First-principles data

Q: What does r²SCAN give for half-Heusler MnIrSb (F-43m, cubic) (remark: the magnetic order is undecided)?
A: The highest magnetic moment on any atom is 3.80 μ_B, the saturation magnetization is 0.70 T, the absolute DOS spin polarization at E_F is 17 % and the E(lowest non-FM order) − E(FM) is 1 meV per magnetic atom.
Measurements on it find a saturation moment per atom of 1.27 μB (C1_b half-Heusler).

Task: estimate the r²SCAN result for LiNi8Ga3O16 (P-4m2, tetragonal) (remark: the magnetic order is undecided).
Answer: highest magnetic moment on any atom 1.29 μ_B, saturation magnetization 0.09 T, absolute DOS spin polarization at E_F 93 % and E(lowest non-FM order) − E(FM) -1 meV per magnetic atom

Q: What does r²SCAN give for MgFeSi2N4 (P21, monoclinic)?
A: The highest magnetic moment on any atom is 3.13 μ_B, the saturation magnetization is 0.00 T and the E(lowest non-FM order) − E(FM) is -83 meV per magnetic atom.

Task: estimate the r²SCAN result for Ni24Ru3OsZn4 (P4/mmm, tetragonal).
Answer: highest magnetic moment on any atom 1.81 μ_B, saturation magnetization 0.69 T, absolute DOS spin polarization at E_F 39 % and E(lowest non-FM order) − E(FM) 17 meV per magnetic atom

Task: estimate the r²SCAN+U result for Cr4Mo2O9 (P-3c1).
Answer: highest magnetic moment on any atom 2.44 μ_B, saturation magnetization 0.00 T and E(lowest non-FM order) − E(FM) -143 meV per magnetic atom

Q: What does r²SCAN give for CaGdGaHfO6 (Pc, monoclinic) (remark: the magnetic order is undecided)?
A: The highest magnetic moment on any atom is 6.86 μ_B, the saturation magnetization is 0.68 T and the E(lowest non-FM order) − E(FM) is 0.0 meV per magnetic atom.

Task: estimate the r²SCAN+U result for MgTi3O6 (R-3, rhombohedral).
Answer: highest magnetic moment on any atom 0.45 μ_B, saturation magnetization 0.00 T and E(lowest non-FM order) − E(FM) -23 meV per magnetic atom

Q: What does r²SCAN give for Mg2Fe3Ni9P7 (P-6)?
A: The highest magnetic moment on any atom is 2.61 μ_B, the saturation magnetization is 0.00 T, the absolute DOS spin polarization at E_F is 0.00 % and the E(lowest non-FM order) − E(FM) is -60 meV per magnetic atom.

Q: What does r²SCAN+U give for MgNiTi3O8 (R-3m)?
A: The highest magnetic moment on any atom is 1.71 μ_B, the saturation magnetization is 0.00 T and the E(lowest non-FM order) − E(FM) is -4 meV per magnetic atom.

Task: estimate the HSE result for Bi13O20 (I23, cubic) (remark: the magnetic order is undecided).
Answer: highest magnetic moment on any atom 0.20 μ_B and saturation magnetization 0.02 T

Q: What does r²SCAN give for GdGe39AsSe32S7 (P1, triclinic) (remark: the magnetic order is undecided)?
A: The highest magnetic moment on any atom is 6.98 μ_B.

Task: estimate the HSE result for Pb15RhS32 (I4, tetragonal).
Answer: highest magnetic moment on any atom 0.23 μ_B and saturation magnetization 0.01 T

Q: What does r²SCAN give for La4Pt6O19 (Pn-3)?
A: The highest magnetic moment on any atom is 0.13 μ_B, the saturation magnetization is 0.06 T and the absolute DOS spin polarization at E_F is 98 %.

Task: estimate the r²SCAN result for Ni3O4 (Cmmm).
Answer: highest magnetic moment on any atom 1.58 μ_B, saturation magnetization 0.00 T and E(lowest non-FM order) − E(FM) -171 meV per magnetic atom

Task: estimate the HSE result for Ni7Ga2O10 (P-1, triclinic).
Answer: highest magnetic moment on any atom 1.69 μ_B, saturation magnetization 0.13 T and E(lowest non-FM order) − E(FM) -68 meV per magnetic atom

Q: What does HSE give for rock-salt MnO (Fm-3m)?
A: The highest magnetic moment on any atom is 4.25 μ_B, the saturation magnetization is 0.00 T and the E(lowest non-FM order) − E(FM) is -89 meV per magnetic atom.
Experiment gives it an ordered moment of 5 μB (for Mn, neutron diffraction).